- Mg2BiTlO6 [R3]: r2SCAN shifted to the HSE06 gap refractive index for 589 nm light polarised normal to the c axis 2.48, refractive index n_c at 589 nm 2.36
- C6H10O [P2_12_12_1]: r2SCAN+rVV10 shifted to the HSE06 gap refractive index for 589 nm light polarised parallel to the a-axis 1.62, refractive index along the b axis at 589 nm 1.64, refractive index n_c at 589 nm 1.57